DFT results

AK13 gives ZnCd4SeTe4 [Imm2] a CBM effective mass of 0.17 m_0.
HSE03 predicts that NbV3O10 [P1] has a CBM effective mass of 0.98 m_0.